Within DD-PBE0 on HSE06 geometries, the complex formed by Sr at the Hf position and Ta at the Hf position in ferroelectric orthorhombic HfO2 (charge -2, spin 1/2, about C1 symmetry, nucleus: O with 1 Ta at 2.05 Å and 2 Hf at 2.12 to 2.16 Å, 2.05 Å from the atom with the most spin) (remark: the electron may be partly the host's own) is found to have an isotropic ¹⁷O hyperfine coupling a of 3.53 MHz, an axial ¹⁷O hyperfine coupling b (A∥ = a + 2b) of -4.13 MHz, a quadrupole coupling eQVzz/h of ¹⁷O of 2.55 MHz and a net spin on the atom (in its Voronoi cell) of 0.043 electrons.
Within DD-PBE0 on HSE06 geometries, the complex formed by Al at the Zr position and the O vacancy in monoclinic ZrO2 [P21/c] (charge 0, spin 1/2, on the O site with 3 Zr at a mean 2.09 Å, about C1 symmetry, nucleus: O with 4 Zr at 2.16 to 2.28 Å, 2.23 Å from the atom with the most spin) is found to have an isotropic ¹⁷O hyperfine coupling a of -6.62 MHz, an axial ¹⁷O hyperfine coupling b (A∥ = a + 2b) of -1.42 MHz, a quadrupole coupling eQVzz/h of ¹⁷O of -0.54 MHz and a net spin on the atom (in its Voronoi cell) of 0.010 electrons.
Zr on Al's site next to interstitial H in α-Al2O3 [R-3c] (charge +1, spin 1/2, about C1 symmetry, nucleus: O with 4 Al at 1.88 to 1.99 Å and 1 H at 2.15 Å, 2.15 Å from the atom with the most spin) was studied in PBEsol on HSE06 geometries (remark: this charge is never the stable one), where its isotropic ¹⁷O hyperfine coupling a equals -14.5 MHz, its axial ¹⁷O hyperfine coupling b (A∥ = a + 2b) equals -6.15 MHz, its quadrupole coupling eQVzz/h of ¹⁷O equals 1.90 MHz and its net spin on the atom (in its Voronoi cell) equals 0.035 electrons.
Within hybrid DFT (HSE06), La at the Hf position in zircon-type HfSiO4 (charge 0, spin 1/2, about C1 symmetry, nucleus: O with 1 Si at 1.59 Å, 1 Hf at 2.11 Å and 1 La at 2.45 Å, 2.41 Å from the atom with the most spin) (remark: the defect's images may have set the spin's place) is found to have an isotropic ¹⁷O hyperfine coupling a of -5.24 MHz, an axial ¹⁷O hyperfine coupling b (A∥ = a + 2b) of -15.9 MHz, a quadrupole coupling eQVzz/h of ¹⁷O of 3.59 MHz, a field-gradient asymmetry η of 0.56, a net spin on the atom (in its Voronoi cell) of 0.087 electrons and a net s spin on the atom (in its PAW sphere) of 0.001 electrons.
Rh at the Ti position in rutile TiO2 [P42/mnm] (charge +1, spin 1, about Cs symmetry, nucleus: O with 1 Rh at 1.82 Å and 2 Ti at 2.15 to 2.16 Å, 1.82 Å from the atom with the most spin) was studied in PBEsol on HSE06 geometries, where its isotropic ¹⁷O hyperfine coupling a equals -5.50 MHz, its axial ¹⁷O hyperfine coupling b (A∥ = a + 2b) equals -14.9 MHz, its quadrupole coupling eQVzz/h of ¹⁷O equals -3.88 MHz and its net spin on the atom (in its Voronoi cell) equals 0.369 electrons.
The complex formed by F at the O position and Mg at the Ga position in beta-Ga2O3 [C2/m] (charge +1, spin 1/2, on the O site with 3 Ga at a mean 1.91 Å and the Ga site with 6 O at a mean 2.00 Å, about C1 symmetry, nucleus: O with 2 Ga at 1.92 to 2.11 Å and 1 Mg at 2.13 Å, with the most spin) was studied in PBEsol on HSE06 geometries, where its isotropic ¹⁷O hyperfine coupling a equals -22.1 MHz, its axial ¹⁷O hyperfine coupling b (A∥ = a + 2b) equals -78.2 MHz, its quadrupole coupling eQVzz/h of ¹⁷O equals -6.41 MHz and its net spin on the atom (in its Voronoi cell) equals 0.536 electrons.
Within DD-PBE0 on HSE06 geometries, O on As's site next to interstitial H in zinc-blende GaAs [F-43m] (charge +1, spin 1/2, about Cs symmetry, nucleus: O with 1 H at 0.99 Å and 2 Ga at 2.02 to 2.03 Å, part of the defect, 3.24 Å from the atom with the most spin) (remark: this charge is never the stable one) is found to have an isotropic ¹⁷O hyperfine coupling a of -93.4 MHz, an axial ¹⁷O hyperfine coupling b (A∥ = a + 2b) of -8.67 MHz, a quadrupole coupling eQVzz/h of ¹⁷O of 6.88 MHz and a net spin on the atom (in its Voronoi cell) of 0.056 electrons.
The complex formed by Sn at the Ga position and a Zn-on-Ga antisite defect in indium gallium zinc oxide (InGaZnO4) [P2/m] (Ga and Zn ordered in rows, charge +1, spin 1/2, about C1 symmetry, nucleus: O with 2 Ga at 1.90 to 2.15 Å and 2 Zn at 1.97 to 2.02 Å, 2.65 Å from the atom with the most spin) was studied in DD-PBE0 on HSE06 geometries, where its isotropic ¹⁷O hyperfine coupling a equals -10.3 MHz, its axial ¹⁷O hyperfine coupling b (A∥ = a + 2b) equals -9.41 MHz, its quadrupole coupling eQVzz/h of ¹⁷O equals -2.65 MHz and its net spin on the atom (in its Voronoi cell) equals 0.051 electrons.
The complex formed by Ta at the Hf position and the O vacancy in ordered Hf0.5Zr0.5O2 [Pc] (polar orthorhombic phase, Hf and Zr in alternate (001) planes, charge -2, spin 1/2, on the O site with 1 Hf and 2 Zr at a mean 2.11 Å, about C1 symmetry, nucleus: O with 2 Zr at 2.08 to 2.20 Å, 1 Hf at 2.15 Å and 1 Ta at 2.38 Å, 2.38 Å from the atom with the most spin) was studied in hybrid DFT (HSE06), where its isotropic ¹⁷O hyperfine coupling a equals -6.94 MHz, its axial ¹⁷O hyperfine coupling b (A∥ = a + 2b) equals -2.95 MHz, its quadrupole coupling eQVzz/h of ¹⁷O equals -1.39 MHz, its field-gradient asymmetry η equals 0.85, its net spin on the atom (in its Voronoi cell) equals 0.038 electrons and its net s spin on the atom (in its PAW sphere) equals 0.001 electrons.
Cr at the Ti position in tetragonal TiSrO3 [I4/mcm] (charge 0, spin 1, about C1 symmetry, nucleus: O with 1 Ti at 1.89 Å, 1 Cr at 1.97 Å and 2 Sr at 2.69 to 2.70 Å, 1.97 Å from the atom with the most spin) was studied in PBEsol on HSE06 geometries (remark: some of the distortion may be the host's own), where its isotropic ¹⁷O hyperfine coupling a equals 2.03 MHz, its axial ¹⁷O hyperfine coupling b (A∥ = a + 2b) equals 1.47 MHz, its quadrupole coupling eQVzz/h of ¹⁷O equals -2.28 MHz and its net spin on the atom (in its Voronoi cell) equals 0.029 electrons.
Within DD-PBE0 on HSE06 geometries, vanadium at the Ge position in argutite (GeO2) (charge 0, spin 1/2, about D2h symmetry, nucleus: O with 3 Ge at 1.87 to 1.92 Å, 3.45 Å from the atom with the most spin, mean of 4 alike) is found to have an isotropic ¹⁷O hyperfine coupling a of -2.25 MHz, an axial ¹⁷O hyperfine coupling b (A∥ = a + 2b) of -0.50 MHz, a quadrupole coupling eQVzz/h of ¹⁷O of 8.00 MHz and a net spin on the atom (in its Voronoi cell) of 0.002 electrons.
N on O's site next to a vacancy of Y in cubic Y2O3 [Ia-3] (charge 0, spin 1, on the Y site with 6 O at a mean 2.28 Å, about C1 symmetry, nucleus: O with 4 Y at 2.29 to 2.31 Å, 3.06 Å from the atom with the most spin) was studied in DD-PBE0 on HSE06 geometries, where its isotropic ¹⁷O hyperfine coupling a equals -1.95 MHz, its axial ¹⁷O hyperfine coupling b (A∥ = a + 2b) equals -1.31 MHz, its quadrupole coupling eQVzz/h of ¹⁷O equals 0.91 MHz and its net spin on the atom (in its Voronoi cell) equals 0.014 electrons.
Within hybrid DFT (HSE06), the complex formed by Al at the Si position and Al at the Si position in zircon (ZrSiO4) (charge -1, spin 1/2, about Cs symmetry, nucleus: O with 1 Si at 1.63 Å and 2 Zr at 2.13 to 2.32 Å, 2.79 Å from the atom with the most spin, mean of 2 alike) (remark: this charge is never the stable one) is found to have an isotropic ¹⁷O hyperfine coupling a of -4.97 MHz, an axial ¹⁷O hyperfine coupling b (A∥ = a + 2b) of -5.31 MHz, a net spin on the atom (in its Voronoi cell) of 0.028 electrons, a net s spin on the atom (in its PAW sphere) of 0.001 electrons and a net p spin on the atom (in its PAW sphere) of 0.026 electrons.
The complex formed by N at the O position and the O vacancy in magnesium oxide (MgO) (charge 0, spin 1/2, about C2v symmetry, nucleus: O with 6 Mg at 2.09 to 2.13 Å, 2.09 Å from the atom with the most spin, mean of 4 alike) was studied in PBEsol on HSE06 geometries, where its isotropic ¹⁷O hyperfine coupling a equals -16.6 MHz, its axial ¹⁷O hyperfine coupling b (A∥ = a + 2b) equals -2.88 MHz, its quadrupole coupling eQVzz/h of ¹⁷O equals -0.54 MHz and its net spin on the atom (in its Voronoi cell) equals 0.021 electrons.
Within DD-PBE0 on HSE06 geometries, the complex formed by Y at the La position and Zr at the La position in hexagonal La2O3 (charge 0, spin 1/2, about Cs symmetry, nucleus: O with 1 Zr at 2.06 Å and 3 La at 2.45 to 2.94 Å, 2.06 Å from the atom with the most spin) (remark: this charge is never the stable one) is found to have an isotropic ¹⁷O hyperfine coupling a of -12.2 MHz, an axial ¹⁷O hyperfine coupling b (A∥ = a + 2b) of -1.31 MHz, a quadrupole coupling eQVzz/h of ¹⁷O of 0.84 MHz and a net spin on the atom (in its Voronoi cell) of 0.013 electrons.